DFT results

polycrystalline fcc Rh interconnect line with no liner, trench aspect ratio (depth:width) of 2, 295 K, walls fully diffuse, grain size = linewidth / r2SCAN + a Boltzmann-Landauer line model (remark: not checked against measurements; some of the line model's inputs missed their lab checks; the comparison may favor copper; the functionals differ widely on the bulk resistivity) / ratio of its resistance to that of a Cu line with a 1 nm liner (10 nm wide trench) 0.867 / ratio of its resistance to that of a Cu line with a 1 nm liner (20 nm wide trench) 1.28 / ratio of its resistance to that of a Cu line with a 1 nm liner (50 nm wide trench) 1.82